amorphous LaAlO3 with one added W atom, charge state q = 0, arithmetic mean over cells | r2SCAN meta-GGA (remark: a learned potential made the glass) | Bader charge of W (at the start of migration): 0.31 e | net spin moment (at the start of migration): 0.0 μB | distance from W to its nearest atom (at the start of migration): 1.83 Å | strain energy of the glass (at the start of migration): 7.22 eV
bare (100) face of TiN, W atom (in Cl4W; bonded to 4 Cl, and to N of the surface) of the adsorbed product of the step WCl5 → WCl4* + Cl*, adsorption density 0.86 nm⁻² | r²SCAN on r²SCAN+rVV10 geometries (remark: may be in another magnetic state; the product may have lower forms) | Bader charge of W (ground state): 1.50 e | Bader charge of W (with the core hole, counting its charge): 1.10 e | adsorbate's gain of Bader electrons with the core hole (which overstates the charge transfer): 1.24
metal-insulator-metal stack (monoclinic HfO2(010), W(110) electrodes, O excess of 5.6 atoms/nm²), W atom (bonded to 1 H at 1.87 Å and 10 W at 2.61 to 3.27 Å; bonded to the added H; in the electrode's outer plane) at H on O's site (1.8 Å into the monoclinic HfO2(010) from the electrode's outer plane) in a stack | r2SCAN meta-GGA (remark: one small model of the interface; includes a wider rearrangement of the stack) | Bader charge of W (ground state): 0.19 e
a-Al2O3 functionalized with OH at 7.2 groups/nm², W atom (bonded to 4 N, and to O of the surface) of intact adsorbed W(NtBu)2(NMe2)2, adsorption density 0.45 nm⁻² | r²SCAN on r²SCAN+rVV10 geometries (remark: one small patch, and a learned potential made the glass; the surface is metastable, as it has a lower form; at best metastable, as a reacted form is lower) | Bader charge of W (ground state): 2.43 e | Bader charge of W (with the core hole, counting its charge): 2.18 e | adsorbate's gain of Bader electrons with the core hole (which overstates the charge transfer): 0.15